Calculated properties

formula; symmetry; functional; mean atomic volume [Å³/atom]
Pd3B2; Ia-3, cubic; r2SCAN meta-GGA; 12.8